DFT results

At the r2SCAN meta-GGA level, Mo6V2Ti (C2/m) shows a C11 of 329 GPa, a C12 of 174 GPa, a C13 of 202 GPa, a C22 of 351 GPa, a C23 of 186 GPa and a C33 of 313 GPa.

According to r2SCAN meta-GGA, GaZnPt2Ba (I-4m2) has a volume of 21.1 Å^3/atom.

According to r2SCAN meta-GGA, Pt2NiY3 (P2_1/m) has an average Bader charge of Y of 1.67 e, an average Bader charge of Ni of -1.20 e and an average Bader charge of Pt of -1.91 e.

At the r2SCAN meta-GGA level, AlLa7 (Fm-3m) shows an enthalpy of formation of -0.06 eV/atom.

According to r2SCAN meta-GGA, Bi2ZnTi9 (P4/mmm) has a PDOS(EF) of titanium 3d orbitals per eV per atom of Ti of 0.97, a PDOS(EF) of zinc 3d orbitals per eV per atom of Zn of 0.020, a PDOS(EF) of bismuth 6s orbitals per eV per atom of Bi of 0.010 and a PDOS(EF) of bismuth 6p orbitals per eV per atom of Bi of 0.12.

At the r2SCAN meta-GGA level, MgIn2HfO6 (R3) shows a C11 of 294 GPa, a C12 of 141 GPa, a C13 of 104 GPa, a C33 of 236 GPa, a C44 of 71.2 GPa and a C14 of 11.3 GPa.

At the r2SCAN meta-GGA level, ZnAuBaGe2 (I-4m2) shows a mean imaginary part of the interband dielectric function from 800 to 2500 nm of 17.

According to r2SCAN meta-GGA, Ca3Rh9Sn3Si2 (P-62m) has a computed band gap including spin-orbit coupling of 0.00 eV.

According to r2SCAN meta-GGA, MoNb3Ta4 (P4/mmm) has a density of states at the Fermi level with spin-orbit coupling of 1.23 per eV per atom.

According to r2SCAN+rVV10, In4Se3S (Pmn2_1) (remark: elastically unstable) has a calculated density of 4.73 g/cc.

According to r2SCAN+rVV10, DyPm2K3Te6 (C2/m) (remark: 4f levels left out) has a ΔE_hull of 1 meV/atom, a calculated density of 5.15 g/cc and a formation enthalpy with spin-orbit coupling of -1.653 eV/atom.

At the r2SCAN+U level, SrCr2O4 (Pnma) shows a ΔE_hull of 41 meV/atom and a calculated density of 5.53 g/cc.